Compound	Space group	Case	Functional	Remark	Result
diamond cubic Si	Fd-3m	Au on Si's site next to Ge on Si's site, charge 0, spin 3/2, about C3v symmetry, nucleus: Si with 3 Si at 2.34 Å and 1 Au at 2.42 Å, 2.42 Å from the atom with the most spin, mean of 3 alike	DFT-HSE06	the ground state is unsure	N↑ − N↓ in the atom's Voronoi cell 0.301 electrons; s-orbital spin population in the atom's PAW sphere 0.013 electrons; l = 1 component of the spin population in the atom's PAW sphere 0.107 electrons; d-projected spin magnetization within the atom's PAW sphere 0.007 electrons
amorphous In-Ga oxide (In:Ga = 2:1)	-	In atom (neighbours O at 2.10, 2.10, 2.12, 2.24 and 2.26 Å; nearest metal Ga at 3.18 Å; 2.59 Å from the defect) at interstitial H (charge +1; as a hydroxyl; nearest metals In at 2.6 Å, In at 2.6 Å, In at 2.8 Å, Ga at 2.8 Å and Ga at 3.0 Å)	HSE06 on r2SCAN geometries	such values missed their lab check, which had only other elements; a learned potential made the glass	nuclear quadrupole interaction constant C_Q(¹¹⁵In) -230 MHz; EFG asymmetry parameter η 0.22
initially bare GaAs(110), after adsorbing 26.6 O per nm²	-	removal of one surface atom as AsO(g), 1.35 nm² cell	rev-vdW-DF2//r2SCAN+rVV10	not checked against measurements; a rebuilt layer, which a real surface needn't reach; an upper bound	ΔE_removal at the most favorable site found, with any ligands drawn from the surface 4.50 eV
amorphous In-Ga-Zn oxide (In:Ga:Zn = 3:1:1)	-	O atom (of a hydroxyl; neighbours Zn at 2.02 Å (which has 4 O), In at 2.19 Å (6 O), In at 2.35 Å (6 O); H at 0.990 Å; 0.99 Å from the defect) at interstitial H (charge +1; as a hydroxyl; nearest metals Zn at 2.3 Å, In at 2.6 Å, In at 2.6 Å, In at 2.6 Å and In at 3.0 Å)	HSE06 ΔSCF on r2SCAN geometries	a learned potential made the glass; the structure isn't a minimum in HSE06; includes a lasting rearrangement of the glass; without the cell's charged background, about 0.2 eV higher per unit of positive charge	ΔBE(O 1s) relative to the O mean in the defect-free film 1.88 eV
tetragonal SrTiO3	I4/mcm	Ru on Ti's site, net spin 2 μB at charge +2 and 3 μB at charge +1	DD-r2SCAN	a lower electronic state was found; depends on the cell's size; may include a distortion of the host itself; such values missed their lab check	emission linewidth at 0 K for electron capture by the +2 charge state 0.53 eV
cobalt at the coherent Ir(111)//Ru(0001) interphase boundary	-	1 solute per 0.77 nm², 1:1 surface unit cell match, twist angle 0°, Ru strain 0.5% and 0.5%	DFT-r2SCAN	not checked against measurements; an idealized interface, with no sites tried inside the Ru; the conductor would break within itself first	energy change on moving the solute from a substitutional site in bulk iridium to the ruthenium fracture surface (negative if bound) 0.78 eV
a single Rh adatom on Re(0001)	-	-	transition-state theory on RPBE with r2SCAN+rVV10's prefactor	the same calculation in r2SCAN+rVV10 missed its lab check on barriers	site-to-site jump frequency per path along the easiest direction at 25 °C 4200 s⁻¹; site-to-site jump frequency per path along the easiest direction at 100 °C 260000 s⁻¹; site-to-site jump frequency per path along the easiest direction at 250 °C 2.9e+07 s⁻¹; site-to-site jump frequency per path along the easiest direction at 400 °C 3.9e+08 s⁻¹
aqueous-phase scission of the gallium–arsenic bond in Ga(OH)₂(H₂O)-AsH₂ (a molecular model for GaAs) by H₃PO₄	-	6 extra explicit H2O, [etchant] = 1 M, incoming ligand coordinates to the metal first	PBE0-D3(BJ)/SMD//B3LYP-D4	this method missed its lab check; includes the metal's uptake of water; the metal may hold too few waters	relative Gibbs energy of the pre-reactive complex (25 °C, separated reactants as zero) -28.8 kJ mol⁻¹; Gibbs energy of activation Δ‡G for TS1 measured from the isolated reactants (formation of the Ga-O bond, 25 °C) 3.6 kJ mol⁻¹; Gibbs energy change at 25 °C from the separated reactants to the first intermediate (bond uncleaved, metal bearing a new group other than water) -43.9 kJ mol⁻¹; ΔG of TS2 vs. separated reactants (H transfer, 25 °C) 29.6 kJ mol⁻¹; ΔG of the second intermediate vs. separated reactants (bond intact, new ligand other than H2O on the metal, 25 °C) 4.2 kJ mol⁻¹; ΔG of the product complex vs. separated reactants (25 °C) -8.5 kJ mol⁻¹
otherwise H-covered Ge(001)-2×1	-	reaction Ga(C2H5)2* → GaH(C2H5)* + C2H4(g) (β-hydride elimination; the group's β H atom goes to the Ga atom that bore the alkyl) at the two atoms of one dimer (Ge-Ga(C2H5)2 and Ge-H), 2.56 nm² cell	RPBE//r2SCAN+rVV10	not checked against measurements	energy of reaction to the separated products 0.91 eV; reaction energy ΔE before by-product desorption, products adsorbed 0.97 eV; product desorption energy -0.06 eV
α-cristobalite SiO2(101) with 4.9 single silanols per nm²	-	band of the bend of OH bonded to B and Hf (the higher in wavenumber of 2 such; one mode per cell) at the reacting site after the step B-O-H* + HfCl4 → B-O-HfCl3* + HCl (earlier: BCl3 binds at O-H and loses Cl as HCl, then H2O replaces the grafted group's Cl with OH, releasing HCl (twice)), 1.6 nm² cell	r2SCAN+rVV10	the product may have lower forms	portion of the band attributable to the stated motion 58 %
bare Cu(111) slab	-	B atom (in BH2; bonded to 2 H, and to 3 Cu of the surface) of the adsorbed product of the step BH3 → BH2* + H*, surface concentration Γ = 1.14 nm⁻²	PBEsol ΔSCF on r2SCAN+rVV10 geometries	its lab check passed, but had no case like this; the product may have lower forms	B 1s core-level binding energy (CLBE, Fermi-level reference, aligned to one measured peak) 188.31 eV
W	Im-3m, No. 229	N atom adsorption on the (110) surface, surface: vicinal (5 4 -1) (no reconstruction), step-edge direction: [1-11], terrace width: 11.6 Å, coverage: 1 N per 8.2 Å of step	RPBE on rescaled PBEsol geometries	the same calculation in r2SCAN+rVV10 missed its lab check; the binding is too near zero to tell its sign	step binding energy (most stable step site vs. most stable terrace site, positive if the step is favored) -0.05 eV; change in step line energy upon N segregation from the terrace to the step edge 6 meV/Å; log10 of the step-to-terrace site occupancy ratio (most stable site of each, dilute Boltzmann estimate at 25 °C) -0.8; log10 of the step-to-terrace site occupancy ratio (most stable site of each, dilute Boltzmann estimate at 200 °C) -0.5; log10 of the step-to-terrace site occupancy ratio (most stable site of each, dilute Boltzmann estimate at 400 °C) -0.4
monoclinic HfO₂	-	Sc_{Hf}–Ta_{Hf} pair, charge -1, spin 1/2, about C1 symmetry, nucleus: Hf with 7 O at 2.04 to 2.24 Å, 3.42 Å from the atom with the most spin	DFT-HSE06	-	N↑ − N↓ in the atom's Voronoi cell 0.008 electrons; s-orbital spin population in the atom's PAW sphere 0.001 electrons; d-projected spin magnetization within the atom's PAW sphere 0.007 electrons
reaction intermediate for Mo–O bond cleavage by F⁻ in MoO₂(OH)-OMoO₂OH (MoO₃ cluster model) in aqueous solution	-	no further explicit waters, etchant at 1 mol/L, a path on which the metal first binds the new group; at this point: with the bond whole and a new group other than water on the metal	ωB97M-V/SMD//B3LYP-D4	-	Mo(central)–O(leaving) Wiberg index 0.85; IAO partial charge of the central Mo 1.96 e; IAO-derived partial atomic charge on the O being displaced -0.82 e; Wiberg bond index of the newly formed Mo–F bond 0.59
bare molybdenum (110) substrate	-	band of the Mo-O stretch of O bonded to Mo (one mode per cell) at the reacting site after the step MoOCl4 → MoOCl3* + Cl*, cell area 1.1 nm²	rev-vdW-DF2	not checked against measurements; the product may have lower forms	surface-normal component of the infrared intensity per cell 56 km/mol
non-crystalline CaMgSi₂O₆	-	reaction Si-O + NH3 → Si-NH2 + H-O of one molecule with one Si-O bond, at one typical 1.68 Å bond of the attacked SiO4 unit, leaving O shared by 2 Si and 1 Mg, its other bonds at 96° and 126° to this one	r2SCAN on r2SCAN+rVV10 geometries	not checked against measurements; a learned potential made the glass; other bonds change too; the search is unsure in glasses with a metal; includes a lasting rearrangement of the glass	encounter complex energy relative to the infinitely separated molecule and glass 1.32 eV
rutile-phase TiO₂ containing 2 In in place of Ti and 1 vacant O site per 24 formula units	-	lowest-energy config. found, stress σ = 0, s.g. P1	r2SCAN+rVV10	not checked against measurements; the rutile cell can't hold a distortion that may lower it	fractional contribution of oxygen to the valence band edge 0.98; normalised weight w_Ti at the conduction band edge 0.92; normalised weight w_O at the conduction band edge 0.06
4H-SiC	-	Sc_{Si}–Va_{Si} pair, Si(h) and Si(k) sites, total magnetization 3 μ_B (q = -2) and 2 μ_B (q = -3)	HISS	the same atoms are lower as another defect; the spin is unsure; the pair isn't bound at some charges; from an extrapolated curve; such barriers missed their lab check, and real ones can be far lower	electron capture barrier E_b (classical, CCD, initial charge state q = -2) 0.03 eV
a-InGaZnO₄ (cooling rate 3 K/ps)	-	O atom (bonded to 1 In and 3 Zn; 3.99 Å from the defect) at an O vacancy holding one H (charge -1; as H on metal; the missing O was bonded to 2 In and 2 Zn; nearest metals In at 1.7 Å, Zn at 1.9 Å, In at 2.1 Å, Zn at 2.4 Å and Ga at 3.4 Å)	HSE06 on r2SCAN geometries	such values missed their lab check; a learned potential made the glass; it may ionize in a larger cell; metals trap two of the electrons, and in HSE06 such forms are almost never as stable as charge +1	¹⁷O NMR quadrupolar coupling parameter C_Q -2.59 MHz
bare Co(0001)	-	Ru atom (bonded to 6 C, and to 4 Co of the surface) of intact adsorbed RuCp2, coverage 1.19 per nm²	PBEsol ΔSCF on r2SCAN+rVV10 geometries	not checked against measurements; partly dissociated, with a bond stretched by over 18%; at best metastable, as a reacted form is lower; about the mean of a spin-split line; less sure for a transition metal in a compound	core-level Ru 3d5/2 binding-energy shift (relative to Ru bonded to 10 C in gaseous RuCp2, after adding the adsorbate-free surface's work function) -0.95 eV
amorphous Ga₂O₃ (a-Ga₂O₃)	-	Ga atom (bonded to 4 O; 3.86 Å from the defect) at an O vacancy (charge 0; the missing O was bonded to 3 Ga; nearest metals Ga at 1.4 Å, Ga at 1.5 Å, Ga at 2.3 Å, Ga at 3.3 Å and Ga at 3.3 Å)	LAK on r2SCAN geometries	such values missed their lab check; a learned potential made the glass	⁷¹Ga C_Q -20.0 MHz
(0001)-oriented beta-Si₃N₄ with surface concentrations of 6.0 NH₂/nm2 and 6.0 NH/nm2	-	reaction N-AlMe(NH2)* + NH3 → N-Al(NH2)2* + CH4 (co-reactant's ligand exchange; following N-H* + AlMe3 → N-AlMe2* + CH4 and then N-AlMe2* + NH3 → N-AlMe(NH2)* + CH4; the grafted Al is bonded to one N and two NH2 of the surface), 1.50 nm² supercell	transition-state theory on HSE06-D3(BJ)//r2SCAN+rVV10	r2SCAN+rVV10 missed its lab check on barriers	common logarithm of the rate coefficient in s⁻¹ for reaction from the adsorbed state at T = 300 °C -1.8; common logarithm of the rate coefficient in s⁻¹ for reaction from the adsorbed state at T = 400 °C 0.2
amorphous Ga-Zn-O with Ga:Zn = 5:1	-	Ga atom (bonded to 5 O; to 4 O without the defect; 2.72 Å from the defect) at interstitial H (charge -1; as a hydroxyl; nearest metals Ga at 2.3 Å, Ga at 2.4 Å, Ga at 2.6 Å, Ga at 2.7 Å and Zn at 3.1 Å)	DFT-r2SCAN	not checked against measurements; a learned potential made the glass; metals trap two of the electrons; without the cell's charged background, about 0.2 eV higher per unit of positive charge; with the core hole its sign may differ	Ga 1s BE shift (initial state only) vs. mean Ga BE of the defect-free film 0.09 eV; initial-state Ga 1s core-level shift (CLS) from the same atom's binding energy in the pristine structure -0.12 eV
the reaction CH3OH* → CH3O* + H* on Ru(0001) precovered with 2.9 CH2CHCH2 per nm²	-	1.02 nm² cell	optB88-vdW//rev-vdW-DF2	the same calculation in rev-vdW-DF2 missed its lab check on clean surfaces' barriers; it binds differently on the clean surface	ΔΔE_TS (covered − clean, each vs. gas phase) -0.02 eV
lead zirconium titanium oxide Pb₂ZrTiO₆	R3m, No. 160	Ni_{Ti} center	G0W0 from r2SCAN + r2SCAN relaxation energies	less sure for a partly filled d or f shell; a charge may not be stable; the host's gap is unsure; not converged with the cell's size; not checked against measurements	E(0/1−) - E_VBM 1.27 eV
amorphous In-Ga-O with In:Ga = 3:1	-	O atom (bonded to 3 In; 3.33 Å from the defect) at interstitial H (charge +1; as a hydroxyl; nearest metals Ga at 2.5 Å, In at 2.6 Å, In at 2.9 Å, In at 3.0 Å and In at 3.1 Å)	DFT-r2SCAN	not checked against measurements; a learned potential made the glass; without the cell's charged background, about 0.2 eV higher per unit of positive charge; with the core hole its sign may differ	O 1s BE shift (initial state only) vs. mean O BE of the defect-free film -0.13 eV; initial-state O 1s core-level shift (CLS) from the same atom's binding energy in the pristine structure 0.16 eV
gas-phase reaction WF6 + Si(OH)(OSiH3)3 → W(OH)F5 + SiF(OSiH3)3	-	second reactant: a molecular model of a lone silanol; surface modeled: silica	ωB97X-D3(BJ)	-	W–F bond distance (reacting bond, first reactant) 1.84 angstrom; MBO(W–F) for the reacting bond in the first reactant 1.09; W Hirshfeld charge (first reactant) 0.99 e; Si–O bond length (reacting bond, second reactant) 1.63 angstrom; Mayer bond order in reactant 2 of the Si–O bond involved in the reaction 1.34; Si Hirshfeld charge (reaction site, second reactant) 0.61 e
clean GaN(10-10)	-	C atom (in C2H6N; bonded to 3 H and N; one of 2 alike) of reacted SiH(NMe2)3 (split into C4H13N2Si (on Ga and N) and C2H6N (on Ga)), surface concentration Γ = 1.01 nm⁻²	r2SCAN ΔSCF on r2SCAN+rVV10 geometries	its lab check passed, but had no case like this; other products may be lower	E_B(C 1s) (adsorbate-free surface E_vac = 0, calibrated to one experimental line) 290.14 eV
hafnium zirconium oxide HfZrO₄	Pc, No. 7	La_{Hf}–W_{Hf} pair, polar orthorhombic phase, Hf and Zr in alternate (001) planes, charge -1, spin 1, about C1 symmetry, nucleus: Zr with 7 O at 2.01 to 2.34 Å, 3.44 Å from the atom with the most spin	DD-PBE0 on HSE06 geometries	hardly checked against measurements for such a metal; the isotropic part is numerically unsure by about 3 MHz; the isotropic part lacks core polarization	⁹¹Zr isotropic hyperfine coupling constant -4.96 MHz
reaction Ir(EtCp)(chd)* → Ir(chd)* + (EtCp)* on Ir(111) precovered with 5.6 NH per nm²	-	1.61 nm² cell, chd: 1,3-cyclohexadiene	harmonic transition-state theory on r2SCAN+rVV10//rev-vdW-DF2	the same calculation in rev-vdW-DF2 missed its lab check on clean surfaces' barriers; the layer rearranges into a lower form than its reference; counts from the reactant's rearranged layer; the top may be too high, as its layer is in a higher form than the reactant's; the search may have missed a lower arrangement of the layer; the path may rise further; only an estimate, as no saddle converged; may be too fast, as any rise to the separated fragments isn't counted	base-10 logarithm of the forward reaction rate constant in s⁻¹ at 200 °C -4.6; base-10 logarithm of the forward reaction rate constant in s⁻¹ at 300 °C -1.5; base-10 logarithm of the forward reaction rate constant in s⁻¹ at 400 °C 0.6
Pca2₁ ZrO₂ with 6.25% Sn on the cation sites	-	(001) epitaxial film, biaxial strain of -2%, alloy modelled by one Zr₃₀Sn₂O₆₄ SQS, spatially uniform switching via a tetragonal structure	r2SCAN+rVV10	-	V/N_cation at the transition state 33.03 Å3; calculated VBM–CBM gap (at the transition state) 4.42 eV
O₂ on Al/Cu-terminated θ-CuAl₂(101)	-	-	r2SCAN+rVV10//rev-vdW-DF2	the same calculation in rev-vdW-DF2 missed its lab check; some starts fell apart, so it may be short-lived	adsorption energy ΔE_ads (exothermic negative) -3.01 eV; formation energy w.r.t. H₂O(g) + H₂(g) 1.96 eV